{"formula": "KPF6", "sg": "R-3m", "xc": "DD-r²SCANH", "calculated band gap [eV]": 14.8}
{"formula": "calcium gadolinium copper germanide CaGdCu2Ge2", "sg": "P-3m1", "xc": "r2SCAN meta-GGA", "total magnetic moment per atom [μB/atom]": 0.0}
{"formula": "LaTiO3Cl", "sg": "C2/m", "xc": "r²SCANh", "calculated band gap [eV]": 4.7}
{"formula": "yttrium ruthenium boride YRuB2", "sg": "Pnma", "xc": "r2SCAN meta-GGA", "theoretical density [g/cm³]": 7.06, "formation energy with respect to competing phases [meV/atom]": 2, "energy of cohesion [eV per atom]": 6.35, "DOS at the Fermi level [per eV per atom]": 0.63}
{"formula": "NiFeO(AsO4)", "sg": "C2/m", "xc": "r²SCAN+U", "theoretical density [g/cm³]": 4.41, "formation energy with respect to competing phases [meV/atom]": 4}
{"formula": "ScTeCl", "sg": "P63mc", "xc": "DFT (PBE)", "heat of formation [eV per atom]": -1.6}
{"formula": "TlPt2S3", "sg": "P-3m1", "xc": "r²SCAN+rVV10", "modulus of rigidity [GPa]": 25, "Young modulus [GPa]": 63}
{"formula": "γ-Li3PS4", "xc": "r2SCAN meta-GGA", "modulus of rigidity [GPa]": 14.7, "Young modulus [GPa]": 38, "experiment": "Li3PS4 (amorphous): Young's modulus 23 GPa (75Li2S-25P2S5 glass, approximate, ultrasonic velocities)"}